According to HSE06-D3(BJ)//r²SCAN+rVV10, the etch step (*Si)GeF3 + H2O(g) → *SiH + GeF3(OH)(g) (H2O breaking the last Ge-Si back bond) on Si(111) surface with each topmost Si atom bonded to one H atom (in-plane cell area of 1.15 nm²) (remark: its k-points omit Γ, so the gap may be too wide) has a calculated electronic gap of the starting thin slab model, counting surface states of 1.85 eV, a position of the slab's highest filled level prior to reaction, with the vacuum level set to zero of -6.23 eV, a slab LUMO energy vs. vacuum before the reaction step of -4.38 eV, a calculated E_g of the thin slab at the TS, surface states included of 1.86 eV, a calculated HOMO–LUMO gap of the thin slab after the step (including surface states, any gaseous product removed) of 1.85 eV and a highest occupied energy level of the slab relative to vacuum after the reaction step and removal of any gaseous product of -5.27 eV. At the r²SCAN+rVV10 level, the etch step (*N)SiF3 + HF(g) + HF(g) → *NH + HF(g) + SiF4(g) (HF breaking the last Si-N back bond, with a second HF as the proton's relay; once the site has reacted with 2 HF; the site also has a dative bond to *NH2) on amorphous Si₃N₄ substrate covered with NH₂ at 4.3 per nm² and NH at 4.3 per nm² (attack on the 1.73 Å bond of Si, initially 1.61, 1.61 and 1.63 Å from its three F neighbours and 1.73 and 2.15 Å from its two N neighbours, 1.16 nm² slab cell) (remark: one patch of a glass that a learned potential made; one site of one small amorphous model; the surface is metastable, as it has a lower form) shows a calculated electronic gap of the starting thin slab model, counting surface states of 3.96 eV. At the HSE06-D3(BJ)//r²SCAN+rVV10 level, the etch step (*N)2(*NCl)GaCl → the surface without it + GaCl(g) (GaCl leaving; once the site has reacted with 1 Cl2) on clean GaN(101̄0) surface (in-plane cell area of 0.99 nm²) (remark: it's only for a move to another site; the saddle may be that of another motion) shows a calculated E_g of the thin slab at the TS, surface states included of 2.51 eV. According to HSE06-D3(BJ)//r²SCAN+rVV10, the etch step (*Ge)2GeF2 + HF(g) → (*Ge)GeF3 + *GeH (HF breaking the Ge-Ge back bond; once the site has reacted with 1 F2) on Ge(111) surface with each topmost Ge atom bonded to one F atom (in-plane cell area of 1.25 nm²) (remark: an adsorbed atom starts beneath the surface; its k-points omit Γ, so the gap may be too wide; other bonds change too) has a calculated E_g of the thin slab at the TS, surface states included of 1.43 eV and a calculated E_g of the thin slab with adsorbed products, surface states included of 1.84 eV.